{"compound": "fluorinated silicate glass (SiOF) containing 7 at.% F (Si₃₆F₈O₆₈ cell)", "system": "reaction Si-O + HBr → Si-Br + H-O of one molecule with one Si-O bond, at one 1.59 Å bond picked as typical, with the attacked Si bonded to 1 F and 3 O, and the leaving O to 2 Si at an angle of 153° to the bond, before the molecule comes", "method": "r²SCAN+rVV10", "remark": "the glass is a bond-switching model", "partial charge of the attacked silicon from Bader analysis [e]": 3.28, "Bader effective charge of the departing O atom [e]": -1.64}
{"compound": "amorphous oxide of In and Ga in the atomic ratio 2:1", "system": "O atom (neighbours In at 2.14 Å (which has 5 O), In at 2.20 Å (5 O), In at 2.25 Å (4 O), In at 2.40 Å (6 O); 2.35 Å from the defect) at an O vacancy holding one H (charge -1; as H on metal; the missing O was bonded to 2 In and 1 Ga; nearest metals Ga at 1.5 Å, In at 2.0 Å, In at 2.6 Å, In at 3.2 Å and Ga at 3.2 Å)", "method": "r²SCAN ΔSCF", "remark": "not checked against measurements; a learned potential made the glass; it may ionize in a larger cell; metals trap two of the electrons, and in HSE06 such forms are almost never as stable as charge +1; without the cell's charged background, about 0.2 eV higher per unit of positive charge", "O 1s core-level binding energy shift relative to the O average in the defect-free film [eV]": 0.05}
{"compound": "the reaction SiCl2F* → SiClF* + Cl* on Si-terminated ZrSi2(021) (axes c < a < b)", "method": "rev-vdW-DF2", "remark": "this method missed its lab check; the saddle has no imaginary mode on a rigid slab; the barrier may be too low, as DFT didn't follow the whole path", "forward activation barrier from the adsorbed reactant [eV]": 0.37}
{"compound": "hydroxylated m-ZrO₂(-111) termination (per nm²: 2.3 terminal OH, 2.3 μ-OH, 2.3 H₂O)", "system": "C atom (in C2H6Ga; bonded to 3 H and Ga; one of 2 alike) of the adsorbed product of the step O-H* + GaMe3 → O-GaMe2* + CH4, at a coverage of 0.75/nm²", "method": "r²SCAN ΔSCF on r²SCAN+rVV10 geometries", "remark": "not checked against measurements; the product may have lower forms", "ΔEB(C 1s) relative to gas-phase TMGa (C bound to 3 H and Ga) [eV]": -1.32, "initial-state effect on the C 1s BE shift relative to the C atom bonded to 3 H and Ga in GaMe3 vapor [eV]": -0.30, "screening contribution to the C 1s CLS relative to gas-phase trimethylgallium (C bonded to 3 H and Ga) [eV]": -1.02}
{"compound": "adsorbed SiHCl₂ on dmap-precovered (1.9 nm⁻²) Ni/Si-terminated NiSi(111)", "system": "1.54 nm² cell, dmap: 1-dimethylamino-2-propoxide", "method": "optB88-vdW//rev-vdW-DF2", "remark": "the same calculation in rev-vdW-DF2 missed its lab check on clean surfaces; the layer has a lower arrangement that the search missed", "formation energy taking HCl(g), SiH₄(g) and H₂(g) as reference states [eV]": -3.03}
{"compound": "bare monoclinic HfO₂(-111) substrate", "system": "ordered monolayer of the carboxylic acid C8H8O2 (R-COOH → RCOO* + H*, R = benzyl, H* on a surface anion), molecules packed at 4.58 per nm², 2 to a cell", "method": "r²SCAN+rVV10 on rev-vdW-DF2 geometries", "remark": "this kind of calculation missed its lab check; such changes were mostly too negative", "change in work function after coating, taken as the vacuum-level step with band bending neglected [eV]": -0.89}
{"compound": "a-In–Ga–Zn–O with cation ratio In:Ga:Zn = 5:1:6", "system": "O atom (bonded to 1 In and 3 Zn; 2.86 Å from the defect) at interstitial H (charge -1; as a hydroxyl; nearest metals Zn at 2.3 Å, Zn at 2.4 Å, Zn at 2.5 Å, In at 2.5 Å and Zn at 2.8 Å)", "method": "HSE06 on r²SCAN geometries", "remark": "such values missed their lab check; a learned potential made the glass; it may ionize in a larger cell; metals trap two of the electrons, and in HSE06 such forms are almost never as stable as charge +1", "oxygen-17 quadrupolar coupling C_Q [MHz]": 2.51}
{"compound": "cubic iridium", "space_group": "Fm-3m", "system": "kink in a densely packed, square-faceted step of type A on the (111) facet, unreconstructed (15 13 23) stepped surface with a kink every 12.2 Å and 8.9 Å terraces, averaged across the Ir atoms having 9 neighbors inside a 3.25 Å radius", "method": "PBEsol", "displacement Δz from the ideal bulk site along the outward normal of the vicinal surface [Å]": -0.07, "mean bond strain with respect to the bulk crystal [%]": -1.1, "centroid of the occupied d-projected DOS with respect to EF [eV]": -3.23}
{"compound": "elementary step Ta(CH₃O)₄(NH₃)* → Ta(CH₃OH)(CH₃O)₃(NH₂)* on the N termination of ε-TaN(10-11)", "method": "optB88-vdW//rev-vdW-DF2", "remark": "this method puts whole depositions too far uphill", "ΔEr (each adsorbed species calculated separately) [eV]": 0.49}
{"compound": "anosovite-type tantalum(V) nitride", "system": "Rh replacing Ta, 8f Wyckoff site, 6 N neighbours, mean distance 2.09 Å", "method": "DD-RSH-CAM", "remark": "this charge state isn't settled", "nearest-neighbour Rh–N distance, charge state +5 [Å]": 1.82, "off-center distance of the Rh dopant, charge state +5 [Å]": 0.28, "nearest-neighbour Rh–N distance, charge state +4 [Å]": 1.90, "off-center distance of the Rh dopant, charge state +4 [Å]": 0.22, "nearest-neighbour Rh–N distance, charge state +3 [Å]": 1.94, "off-center distance of the Rh dopant, charge state +3 [Å]": 0.13}
{"compound": "InN(0001) 2×2 (N adatoms, H-covered)", "system": "reaction AlCl3(g) + H* → AlCl2* + HCl(g) (exchange with a surface group; the molecule's Cl atom bonds to the surface group's H atom, and the rest of the molecule stays on the surface) at a surface N adatom, 1.30 nm² surface cell", "method": "r²SCAN+rVV10", "remark": "not checked against measurements; a lower path may exist; the saddle may be that of another motion", "surface reaction barrier from the adsorbed reactant, E_act [eV]": 3.19, "ΔE‡ measured from the infinitely separated reactants [eV]": -0.11, "reverse activation energy from the adsorbed products [eV]": 0.13, "max(Ej − Ei) over all states i and later states j of the reaction path, including the desorbed state [eV]": 3.52}
{"compound": "Si(100)-(2×1) surface made up of H–Si–Si–OH dimers with all OH groups on one side of the row", "system": "band of the Si-O stretch of OH bonded to Hf and Si (one mode per cell) at the reacting site before the step O-H* + O-HfCl3* → (O)2HfCl2* + HCl (earlier: HfCl4 binds at O-H and loses Cl as HCl), cell area 1.2 nm²", "method": "PBEsol", "avg. bond length (stretching bonds) [Å]": 1.731}
{"compound": "clean hexagonal La₂O₃(0001) surface", "system": "reaction La* + 3 HCl(g) + 2 NH3(g) → La vacancy holding 3 H + LaCl3(NH3)2(g) at a top La atom (originally bonded to 6 O), 1.20 nm² surface cell", "method": "r²SCAN+rVV10", "remark": "not checked against measurements", "overall ΔE per removed atom [eV]": -3.31}
{"compound": "hydroxylated α-Al₂O₃(0001) surface with 15.3 bridging OH groups per nm²", "system": "band of the symmetric C-H stretch of CH3 bonded to C (mixed with the antisymmetric C-H stretch of CH2 bonded to two C; one mode per cell) at the reacting site after the step O-H* + Ru(EtCp)2 → O-Ru(EtCp)* + EtCpH, cell area 1.4 nm²", "method": "r²SCAN+rVV10", "remark": "the product may have lower forms", "avg. bond length (stretching bonds) [Å]": 1.094, "Cartesian IFC between the bonded atoms in the bond direction [eV/Å²]": 29.5, "band composition (share of the assigned motion) [%]": 60}
{"compound": "bilayer of GaSe-type Ga2SSe (Se-Ga-Ga-S from the bottom) on GaSe in AbbA AbbA stacking", "system": "stacking sequence read from the bottom up, capital letters denote anions, lattice-matched by strain", "method": "LDA", "remark": "not checked against measurements", "sliding energy measured from the AbbA BccB registry [meV per unit cell]": 54.49, "interlayer distance between facing atomic planes [Å]": 3.828, "electrostatic potential difference (vacuum above minus vacuum below) [mV]": -222.2}
{"compound": "amorphous oxide of Ga and Zn in the atomic ratio 5:1", "system": "O atom (bonded to 3 Ga; 3.92 Å from the defect) at an O vacancy (charge +2; the missing O was bonded to 3 Ga; nearest metals Ga at 1.6 Å, Ga at 2.2 Å, Ga at 2.6 Å, Ga at 3.3 Å and Ga at 3.4 Å)", "method": "LAK on r²SCAN geometries", "remark": "such values missed their lab check; a learned potential made the glass; includes a lasting rearrangement of the glass", "oxygen-17 quadrupolar coupling C_Q [MHz]": 4.35}
{"compound": "Si diffusion along the Σ9 (221)[1-10] symmetric tilt grain boundary in fcc Rh", "method": "PBEsol", "remark": "the same calculation in r2SCAN missed its lab check", "ΔE_sub of Si relative to the most stable Si state there [eV]": 0.00, "energy of the Si_Rh–V_Rh pair relative to the most stable Si state there [eV]": 1.30, "excess energy of interstitial or interstitialcy Si over the most favorable Si state there [eV]": 0.16}
{"compound": "cubic rhodium aluminide", "space_group": "Pm-3m", "system": "vacancy-assisted Ca migration, substitutional on the Al site, paired with V_Al", "method": "r2SCAN", "net atomic charge of Ca from Bader analysis, lowest-energy state [e]": 1.18, "magnetic moment of Ca in the lowest-energy state [μ_B]": 0, "ground-state relaxation volume [Å^3]": 3.3, "shortest Ca-Rh distance in the lowest-energy state [Å]": 2.68, "shortest Ca-Al distance in the lowest-energy state [Å]": 2.99}
{"compound": "O on N's site with added H near the interface of Si3N4 on the polar faces of Al0.25Ga0.75N", "system": "4.1 Å into the Al0.25Ga0.75N from interface 1, the metal face, (0001), of Al0.25Ga0.75N against Si3N4", "method": "HSE06", "remark": "one site in one model", "net spin polarization N↑ − N↓ in charge state +1 [μ_B]": 1, "maximum Hirshfeld spin moment on a single atom (Ga), charge state +1 [μ_B]": 0.29}
{"compound": "bare NiAl(110)", "system": "ordered monolayer of the thiol C7H8S (R-SH → RS* + ½ H2, R = benzyl), 3.46 molecules per nm², 2 per cell", "method": "BEEF-vdW on rev-vdW-DF2 geometries", "remark": "this kind of calculation missed its lab check; such changes were mostly too negative", "work-function modification Δϕ due to the coating [eV]": -0.92}
{"compound": "beta-silicon carbide", "system": "Mg replacing Si, 3C polytype, charge -1, spin 1/2, about C3v symmetry, nucleus: Si with 4 C at 1.86 to 1.89 Å, 1.86 Å from the atom with the most spin, mean of 3 alike", "method": "DD-PBE0 on HSE06 geometries", "remark": "the isotropic part lacks core polarization", "isotropic hyperfine interaction with the ²⁹Si nucleus [MHz]": 24.2, "anisotropic HF interaction constant b for ²⁹Si (defined by A∥ = a + 2b) [MHz]": 0.52}
{"compound": "hafnon (hafnium silicate)", "system": "La replacing Hf next to an O vacancy defect, most stable configuration of each charge state", "method": "HSE06", "remark": "not checked against measurements", "transition level (1+/1-) above Ev [eV]": 3.70, "d(ET − EV)/dp, +1/-1 level [meV/GPa]": -5, "pressure coefficient of the energy separation from the (+1/-1) level up to the CBM [meV/GPa]": 30}
{"compound": "α-cristobalite SiO2(101) with 4.9 single silanols per nm²", "system": "band of the bend of OH bonded to Si (mixed with the Si-O stretch of OH bonded to Si; motion of the slab's own bonds; the 2nd highest in wavenumber of 3 such; one mode per cell) at the reacting site before the step Ge-O-H* + Hf(NMe2)4 → Ge-O-Hf(NMe2)3* + HNMe2 (earlier: GeCl4 binds at O-H and loses Cl as HCl, then H2O replaces the grafted group's Cl with OH, releasing HCl (three times)), 1.6 nm² cell", "method": "r²SCAN+rVV10", "band composition (share of the assigned motion) [%]": 58}
{"compound": "MoBr₄ adsorbed on the H-precovered (7.3 nm⁻²), Si-terminated (112) surface of tetragonal MoSi₂", "system": "surface cell area 1.24 nm²", "method": "rev-vdW-DF2", "remark": "the surface itself rearranges; the layer rearranges into a higher form than its reference, and a lower one may exist", "net adsorbate charge (Bader partitioning of the electron density) [e]": -1.03, "work function shift upon adsorption [eV]": 0.21, "ω_max of the adsorbate (harmonic) [cm^-1]": 250}